When Ge3SiTe4 [#31] is calculated with HSE06 with spin-orbit coupling, the excess of the least direct gap over the band gap by HSE06 with spin-orbit coupling is 0.08 eV and the narrowing of HSE06's band gap by spin-orbit coupling is 0.12 eV. When BaPb2Hf2S7 [#36] is calculated with HSE06 with spin-orbit coupling, the excess of the least direct gap over the band gap by HSE06 with spin-orbit coupling is 0.02 eV and the narrowing of HSE06's band gap by spin-orbit coupling is 0.06 eV. When Sb3AsS6 [#26] is calculated with HSE06 with spin-orbit coupling, the excess of the least direct gap over the band gap by HSE06 with spin-orbit coupling is 0.03 eV and the narrowing of HSE06's band gap by spin-orbit coupling is 0.02 eV. When Ag2MgSiTe4 [I-4] is calculated with HSE06 with spin-orbit coupling, the excess of the least direct gap over the band gap by HSE06 with spin-orbit coupling is 0.00 eV and the narrowing of HSE06's band gap by spin-orbit coupling is 0.22 eV. We ran HSE06 with spin-orbit coupling on Bi2SeS2 [#166] and found that its excess of the least direct gap over the band gap by HSE06 with spin-orbit coupling is 0.00 eV and its narrowing of HSE06's band gap by spin-orbit coupling is 0.73 eV. When AuVO3 [#57] is calculated with HSE06 with spin-orbit coupling, the excess of the least direct gap over the band gap by HSE06 with spin-orbit coupling is 0.03 eV and the narrowing of HSE06's band gap by spin-orbit coupling is 0.10 eV. When CuTaS3 [#2] is calculated with HSE06 with spin-orbit coupling, the excess of the least direct gap over the band gap by HSE06 with spin-orbit coupling is 0.55 eV and the narrowing of HSE06's band gap by spin-orbit coupling is 0.01 eV. We ran HSE06 with spin-orbit coupling on Ca3MgTe4 [#139] and found that its excess of the least direct gap over the band gap by HSE06 with spin-orbit coupling is 0.14 eV and its narrowing of HSE06's band gap by spin-orbit coupling is 0.30 eV.